crystal & symmetry & method & net magnetization [T] & electron spin polarisation at ε$_{F}$ [%] \\
\hline
Ba3Pd20O40 & Cm & r²SCAN & 0.089 & 89 \\